Calculations on an isolated Al adatom on single-layer MoSe2 (unreacted with the surface) with PBEsol (remark: the same calculation in r2SCAN+rVV10 missed its lab check) yield an energy released on adsorbing a free atom from vacuum (positive if exothermic) of 1.55 eV.
Calculations on a defect pair of a vacant N site and S on the N site (VN–SN) in w-AlN (charge +1, spin 1/2, about C1 symmetry, nucleus: Al with 2 N at 1.87 to 1.88 Å and 1 S at 2.27 Å, with the most spin) with DD-PBE0 on HSE06 geometries yield an e²qQ/h of ²⁷Al of 10.1 MHz and a local spin population from Voronoi analysis of 0.206 electrons.
Calculations on a defect pair of a vacant Zr site and W on the Hf site (VZr–WHf) in ordered Hf0.5Zr0.5O2 (space group Pc, #7) (polar orthorhombic phase, Hf and Zr in alternate (001) planes, charge -1, spin 1/2, about C1 symmetry, nucleus: Zr with 7 O at 2.04 to 2.31 Å, 3.22 Å from the atom with the most spin) with r²SCAN on HSE06 geometries (remark: this charge is never the stable one) yield a local spin population from Voronoi analysis of -0.003 electrons.
With r²SCAN+rVV10, we obtain for Si-substituted perovskite BaZrO3 (1 Si on Zr sites per 8 formula units) (stress-free, space group Cm) (remark: not checked against measurements; its symmetry isn't settled) a maximum O displacement from the ideal position of 0.21 angstrom.
With r2SCAN, we obtain for a defect pair of Te on the As site and C on the As site (TeAs–CAs) in zinc-blende AlAs (space group F-43m, #216) (charge 0, Cs symmetry, local vibrational mode: the 10th highest of 13 found about its light atoms, mostly of atoms other than the defect's C, in a phonon gap) (remark: its lab check passed, but had no case like this; further local modes may be missing) a ¹²C→¹³C isotope shift of the harmonic frequency for the defect's C atom of -0.5 cm-1.
With r²SCAN on r²SCAN+rVV10 geometries, we obtain for a surface Ti atom (bonded to 4 O and 2 F, and to O of the adsorbate; 1.5 Å below the adsorbate-free surface's top heavy atom) beside intact adsorbed MeOH on fluorinated rutile-type TiO2(110) with 5.2 F/nm² in on-top sites and 5.2 F/nm² in bridge sites (adsorbate coverage of 0.87 per nm²) (remark: one of several forms of this termination; the surface is metastable, as it has a lower form) a ground-state q_Bader(Ti) of 2.36 e.
With rev-vdW-DF2, we obtain for the reaction N2O* → N2* + O* on Ir(111) precovered with 3.1 acac per nm² (1.61 nm² cell, acac: acetylacetonate) (remark: this method missed its lab check on clean surfaces' barriers; the layer rearranges into a lower form than its reference; the layer has a lower arrangement that the search missed; the search may have missed a lower arrangement of the layer) an activation barrier for the back reaction starting from separately adsorbed products of 1.51 eV.
With ωB97M-V/SMD//B3LYP-D4, we obtain for the wet hydrolysis step breaking the Si–C bond of Si(OH)3–CH2F, a low-k film cluster model with or without prior plasma exposure (pure water, 3 explicit water molecules added, associative alternative to the lowest pathway identified) (remark: this method missed its lab check) a ΔG‡ at 25 °C (maximum rise in G from the reactants or any prior minimum) of 177.8 kJ/mol.
Calculations on scission of surface-bound CH3OH into surface-bound CH3 and OH on Mo(321) predosed with F to 10.8 atoms/nm² (in-plane cell area 1.11 nm²) with harmonic transition-state theory on RPBE//rev-vdW-DF2 (remark: a structure isn't fully relaxed) yield a log10(k_rev/s⁻¹) at 300 °C, per site at unit coverages of 1.5 and a common logarithm of the reaction probability per surface collision from the gas phase at 300 °C, layer blocking not included of -12.0.
Calculations on the pre-reaction complex for the gas-phase abstraction reaction W(CH3)6 + O → W(CH2)(CH3)5 + OH (triplet multiplicity) with ωB97X-D3(BJ) yield a relative entropy at 298 K and 1 bar (vs. separated reactants) of -95.1 J/(mol K), a q_Hirshfeld (first reactant fragment) of -0.01 e and a total spin population on the atoms of the first reactant of 0.04.
Calculations on a C atom (in C4H10Ga; bonded to 3 H and C; 2.3 Å above the adsorbate-free surface's top heavy atom) of the adsorbed product of the step GaEt3 → GaEt2* + Et* on bare (-111) surface of monoclinic HfO2 (adsorbate coverage of 0.76 per nm²) with PBEsol ΔSCF on r²SCAN+rVV10 geometries (remark: not checked against measurements; the product may have lower forms) yield a C 1s core-level shift (CLS) referenced to the C atom with 3 H and one C as neighbors in an isolated GaEt3 molecule of -0.36 eV.
Calculations on an O atom (bonded to 1 In and 2 Ga; 3.83 Å from the defect) at interstitial H (charge -1; as H on metal; nearest metals In at 1.7 Å, Ga at 2.6 Å, In at 2.7 Å, Ga at 2.8 Å and Zn at 2.8 Å) in amorphous phase of In-Ga-Zn-O with 1:4:1 cation stoichiometry with HSE06 on r²SCAN geometries (remark: such values missed their lab check; a learned potential made the glass; usually not the lowest form at this charge) yield a ¹⁷O NMR quadrupolar coupling parameter C_Q of 6.74 MHz.
With r²SCAN+rVV10, we obtain for the band of the symmetric N-H stretch of hydrogen-bonded NH2 bonded to Si (one mode per cell) at the reacting site after the step Ru(dmbd)(CO)3 → Ru(dmbd)(CO)2* + CO (dmbd = 2,3-dimethylbutadiene) on β-Si3N4(0001) surface terminated with 6.0 NH2 and 6.0 NH per nm² (in-plane cell area of 1.5 nm²) (remark: such values missed their lab check in r2SCAN+rVV10; the product may have lower forms) a harmonic frequency of 3532 cm-1 and a vibrational wavenumber in the harmonic approximation with hydrogen exchanged for deuterium of 2552 cm-1.
Calculations on the V_Si–F complex in CoSi2 (space group Fm-3m, #225) (F coordination: 1 Si + 2 Co) with r2SCAN yield a Bader charge on F of -0.86 e and a Bader atomic volume of fluorine of 9.9 Å³.
With transition-state theory on r²SCAN+rVV10, we obtain for a single Cu adatom on the Al(111) surface whose outermost layer is one-quarter Zn (remark: not checked against measurements; the added element's arrangement is assumed; the prefactor is assumed, and may be tenfold off) an exchange frequency per pathway with a surface atom at 25 °C of 6.2e+10 s⁻¹ and an exchange frequency per pathway with a surface atom at 100 °C of 1.3e+11 s⁻¹.
Calculations on Ir hopping between interstitial positions in MoSi2 (space group I4/mmm, #139) with r2SCAN (remark: not checked against measurements) yield a migration energy in the (001) plane of 3.32 eV and an upper bound on the 3D migration barrier of 3.90 eV.
With PW6B95-D3(BJ)//ωB97X-D3(BJ), we obtain for the gas-phase protolysis Ti(CH3)2Cp2 + HI → Ti(CH3)2CpI + CpH (remark: the same calculation in ωB97M-V missed its lab check on transition metals' reaction enthalpies) a ΔH_rxn at 298 K of -3.1 kJ/mol.
With r2SCAN, we obtain for H at an interstitial site in amorphous Sn-Zn oxide (Sn:Zn = 1:2 at. ratio) (remark: a learned potential made the glass; not checked against measurements; only 6 of 18 sites gave a value; in r2SCAN it would probably ionise first at some sites) a σ_sites of the minimum single-hop barrier for H moving from a metal to a hydroxyl, q = -1 of 0.23 eV.
With r²SCAN ΔSCF on r²SCAN+rVV10 geometries, we obtain for a C atom (in C4H9O2Sb; bonded to 2 H, O and C) of the adsorbed product of the step O-Sb(OEt)2* + H → O-Sb(OEt)(OCHMe)* + H2 (earlier: Sb(OEt)3 binds at O-H and loses OEt as EtOH) on α-cristobalite SiO2(101) with 4.9 single silanols per nm² (coverage 0.61 per nm²) (remark: its lab check passed, but had no case like this; the product may have lower forms; less sure, as electrons probably drifted into a level that the hole pulls down) a C 1s core-level binding energy (CLBE, from the surface's pre-adsorption vacuum level, aligned to one measured peak) of 291.98 eV.
With r²SCAN+rVV10, we obtain for EtOH adsorbed on fluorinated MgO(111), with 13.1 bridging F per nm² (coverage 1.09 per nm², intact) a shortest adsorbate-surface O(ads)···Mg(surf) contact (non-bonded) of 3.28 angstrom.
With r2SCAN, we obtain for interstitial H in amorphous In-Mg-Zn oxide (In:Mg:Zn = 3:1:2) (charge +1, as a hydroxyl whose O is bonded to In at 2.06 Å, In at 2.10 Å, with the next O 1.43 Å from H) (remark: a learned potential made the glass; this method's wavenumbers just missed their lab check) a calculated harmonic O-H stretch frequency of 2382 cm-1, a r(O–H) of 1.033 angstrom and a Bader charge of H of 0.62 e.
With HSE06 on r²SCAN geometries, we obtain for an O atom (bonded to 3 In at 2.05 to 2.15 Å) in amorphous In-Ga oxide (In:Ga = 1:2) (defect-free, quenched sample 8) (remark: such values missed their lab check; a learned potential made the glass) a ¹⁷O NMR quadrupolar coupling parameter C_Q of 6.21 MHz.
With r2SCAN, we obtain for a defect pair of a vacant Zr site and Nb on the Zr site (VZr–NbZr) in baddeleyite (ZrO2) (most favourable atomic arrangement for each defect charge) (remark: not checked against measurements) an algebraically smallest eigenvalue of Pij, the elastic dipole tensor, in the -3 charge state with EF at the valence-band edge (positive if the crystal expands) of -2.7 eV, an elastic dipole P_mid (intermediate eigenvalue, positive for outward expansion of the crystal), charge -3, EF = VBM of 0.0 eV and a largest principal value of the elastic dipole tensor in charge state -3 with the Fermi level at the VBM (positive for lattice expansion) of 12.6 eV.
With LDA on r²SCAN+rVV10 geometries, we obtain for a freestanding ZrO2 membrane with (-111) faces and 6 cation layers, derived from the monoclinic P21/c polymorph (clean surfaces, 1 Be substituting for Zr and 1 O vacancy per 44 Å² cell, dopants in the surface cation layer) (remark: the same calculation in r2SCAN+rVV10 missed its lab check) a segregation energy of beryllium relative to the middle of the film, negative if favourable of -2.035 eV per Be.
Calculations on C on the Mo site (CMo) in molybdenite (MoS2) (space group P6_3/mmc, #194) (dopant-favourable growth limit, (Δμ_C, Δμ_Mo) = (0, -2.97) eV with respect to the elements) with r²SCAN+rVV10 with HSE06 band edges (remark: an unsure finite-size correction; not checked against measurements) yield a formation energy (charge -3, Fermi level at VBM) of 8.45 eV.
With scalar-relativistic LDA, we obtain for the isolated neutral Os–Hg diatomic system (most stable electronic state found, E = 0 for the dissociated atoms) (remark: not checked against measurements) an interatomic potential at 0.45 Å of 7953.2 eV, an interatomic potential at 0.5 Å of 5523.4 eV, an interatomic potential at 0.6 Å of 2842.6 eV, an interatomic potential at 0.7 Å of 1578.7 eV, an interatomic potential at 0.8 Å of 914.8 eV and an interatomic potential at 0.9 Å of 547.0 eV.
Calculations on a defect pair of P on the C site and Cl on the C site (PC–ClC) in 4H-SiC (4H polytype, charge -1, spin 1/2, on the hexagonal site of C and the quasi-cubic site of C, about C1 symmetry, nucleus: C with 4 Si at 1.87 to 1.89 Å, 4.42 Å from the atom with the most spin) with r²SCAN on HSE06 geometries (remark: probably depends on the cell's size; in a test radical the isotropic part was over 25% off the all-electron value) yield a ¹³C Fermi contact term a of 22.2 MHz and an axial component b of the carbon-13 hyperfine tensor (A∥ = a + 2b) of 1.40 MHz.
Calculations on the reaction AlCl3* → AlCl2* + Cl* on Al-terminated Al3Ta(110) precovered with 8.6 CH3O per nm² (1.4 nm² cell) with r²SCAN+rVV10//rev-vdW-DF2 (remark: the same calculation in rev-vdW-DF2 missed its lab check on clean surfaces' barriers; the saddle has no imaginary mode on a rigid slab; the surface itself rearranges; counts from the reactant's rearranged layer; the top may be too high, as its layer is in a higher form than the reactant's) yield an apparent activation barrier, referenced to the gas-phase reactant of 0.77 eV.
With ωB97M-V//ωB97X-D3(BJ), we obtain for the gas-phase ligand exchange Mo((CH3)3CN)2(N(CH3)2)2 + SiH(CH3)3 → MoH((CH3)3CN)2(N(CH3)2) + Si(CH3)3(N(CH3)2) (remark: not checked against measurements) an activation enthalpy at 298 K relative to the separated reactants on the singlet surface of 59.9 kJ/mol.
With HSE06, we obtain for a defect pair of Si on the In site and O on the P site (SiIn–OP) in zinc-blende InP (charge +1, spin 1/2, about Cs symmetry, nucleus: In with 4 P at 2.55 to 2.59 Å, 4.19 Å from the atom with the most spin, mean of 2 alike) (remark: this charge is never the stable one; the isotropic part lacks core polarization) a smallest-magnitude principal component of the indium-115 hyperfine interaction of 58.5 MHz, an intermediate-magnitude principal value of the ¹¹⁵In hyperfine tensor of 59.4 MHz and a largest-magnitude principal value of the ¹¹⁵In hyperfine tensor of 66.9 MHz.
With RPBE//r²SCAN+rVV10, we obtain for the reaction O-H* + O-AlMeCl* → (O)2AlCl* + CH4 (later ligand exchange; following O-H* + AlMe2Cl → O-AlMeCl* + CH4; the grafted Al is bonded to one O and one OH of the surface) on hydroxylated hexagonal La2O3(0001) (10.0 OH nm⁻²) (A = 1.20 nm² per surface cell) (remark: not checked against measurements; includes a rearrangement after desorption) an energy needed to release the adsorbed product into the gas phase of -0.74 eV.
With r²SCAN+rVV10//rev-vdW-DF2, we obtain for the reaction Al(iPr-amd)I* → Al(iPr-amd)* + I* on Al/Cu-terminated η2-CuAl(001) (axes b < c < a) (iPr-amd: N,N'-diisopropylacetamidinate) (remark: this method puts whole depositions too far uphill) a ΔrE for separately adsorbed species of 0.68 eV.